[r2SCAN+SOC] Cs2InI5 [P4/mmm]: calculated band gap = 1.00 eV
[HSE06] Fe7Ni3 [C2/m], +1% uniaxial strain along [001]: calculated band gap = 0.00 eV
[PBEsol] V4Ni3Co [P4/mmm]: calculated band gap = 0.00 eV
[QSGW] cadmium bromide [I-42d]: calculated band gap = 5.58 eV [measured: CdBr2 (R-3m): band gap 4.5 eV]
[LDA] Bi2Au2Sn [P3m1]: calculated band gap = 0.00 eV
[HSE06] MnCo5Tl6 [Cmmm], +2% (001) biaxial strain, out-of-plane dimension fixed: calculated band gap = 0.00 eV
[PBEsol] Mg4ZnHgAs4 [P3m1], -1.5% axial strain in the [0001] direction (remark: doubtful: the gap is so narrow that the bands may be crossed or inverted): calculated band gap = 0.13 eV
[B1WC] NaCd2InS4 [Amm2]: calculated band gap = 1.15 eV
[SCAN] PbZnTe2 [P4/mmm]: calculated band gap = 0.00 eV
[sX-LDA] In5GaAs2Sb4 [Cm], biaxial ε_∥ = -0.5%, (010) plane: calculated band gap = 0.00 eV
[TASK] WTe2 [P-6m2], -1% biaxial strain in the (0001) plane: calculated band gap = 1.28 eV [measured: WTe2 (1T', 6-layer polytype): band gap 0.06 eV (quantum spin Hall monolayer on bilayer graphene/6H-SiC, scanning tunneling spectroscopy)]
[PBE0] GeTeF6 [R-3], at 10 GPa: calculated band gap = 3.84 eV
[SOGGA] silicon disulfide [C2/m]: calculated band gap = 0.82 eV
[HSEsol] NaCdAsO4 [I-4]: calculated band gap = 4.13 eV
[HSE06] PbBF5 [Pmn21]: calculated band gap = 6.84 eV
[HSE06] Cu4Zr2Te5S [Cm]: calculated band gap = 0.66 eV